We ran DFT-HSE06 on Be12 Li2 Mg3 N12 Si1 (P-31m, #162) and found that its theoretical energy band gap is 5.2 eV.
When Sn3S4 (Pm-3m) is calculated with r2SCAN+rVV10, the net magnetic moment μ is 0.0 Bohr magnetons per atom.
When Ga3 In2 O7 (R-3m, #166) is calculated with r2SCAN, from the optical spectrum, the ħω_p (Drude) is 2.98 eV.
We ran DFT-r2SCAN on Ba1 La2 O2 (I4/mmm, #139) and found that its largest local moment is 0.24 μB, its saturation magnetic polarisation Js is 0.00 T, its Fermi-level spin polarization magnitude is 0.00 % and its energy by which FM order is favored over the best competing order is -7 meV per magnetic atom.